Sc2BiSb [P63/mmc] / r²SCAN+rVV10 / lightness (L*): 74 / CIELAB a*: -3 / CIELAB b*: 0.00 / C* (CIELAB color): 3
Cu2GeTe3 [Imm2] / r²SCAN+rVV10 / lightness (L*): 65 / CIELAB a*: -3 / CIELAB b*: -4 / C* (CIELAB color): 5
ZrNbSb [Pnma] / r2SCAN meta-GGA / lightness (L*): 77 / CIELAB a*: 0.00 / CIELAB b*: 4 / C* (CIELAB color): 4
SrIrZn3 [P4/nmm] / r2SCAN meta-GGA / lightness (L*): 79 / CIELAB a*: -4 / CIELAB b*: 6 / C* (CIELAB color): 7
Ca3Au9Zn2 [Immm] / r2SCAN meta-GGA / lightness (L*): 85 / CIELAB a*: -2 / CIELAB b*: 7 / C* (CIELAB color): 8
SrCaAu2As2 [P-3m1] / r2SCAN meta-GGA / lightness (L*): 73 / CIELAB a*: -2 / CIELAB b*: 0.00 / C* (CIELAB color): 2
Ag4SeF [P21/m] / r2SCAN meta-GGA / lightness (L*): 63 / CIELAB a*: 2 / CIELAB b*: 1 / C* (CIELAB color): 2
Mg3Pt5 [Pbam] / r2SCAN meta-GGA / lightness (L*): 84 / CIELAB a*: -1 / CIELAB b*: 3 / C* (CIELAB color): 3